We ran r2SCAN on YHf2N3 (space group C2/m) and found that its incompressibility is 241 GPa. We ran r2SCAN on monoclinic K2 P2 Pd3 (space group P2$_1$/c) and found that its incompressibility is 56 GPa. We ran r2SCAN+rVV10 on rhombohedral Lu4 O9 Ra3 (space group R$\bar{3}$) and found that its incompressibility is 122 GPa. When tetragonal Ge2 La1 Ni1 Ru1 (space group I$\bar{4}$m2) is calculated with r2SCAN, the incompressibility is 118 GPa.